Simulation summary

Crystal	Space group	System	Theory	Remark	Work function Φ [eV]
CaPt₂GeSi(100)	P4/nmm	12.7 Å thick film	r²SCAN	-	4.05
Ta₃Pt₄	-	film with its surfaces parallel to the (110) planes, approximately 7 Å thick	GGA-PBEsol	-	4.83
ZrMnGe	-	(001) film, about 14 Å thick (on the ordered crystal's own axes), with Ti for the outermost Zr	SOGGA	-	4.06
In₇GaSe₈	-	Ga_Se× center (site 3 of 4) in a sheet, 32 atoms per supercell	r²SCAN	doubtful	5.36
IrPdSi₂(010)	Pmc2₁	18.2 Å thick film	HSE	-	4.32
HfCrFeAl(110)	F4̄3m	6.5 Å thick film	mBEEF	doubtful	4.40
YbCuBi(101̄0)	P6₃mc	15.9 Å thick film	r²SCAN	-	4.05
Pt5Cu	C2/m	(100) surface, 11.6 Å film	HSE	-	5.88
RuPtNi₂Al₂(110)	P4mm	3.9 Å thick film	GGA-PBEsol	-	4.91
MgTiAu₄(101)	P4/mmm	12.7 Å thick film	MGGAC	-	4.57
AuIn₃(100)	Pmmn	10.4 Å thick film	GGA-PBEsol	-	4.03
SmMnSi	P4/nmm	(100) surface, 3.9 Å film	PBEsol+SOC	-	2.87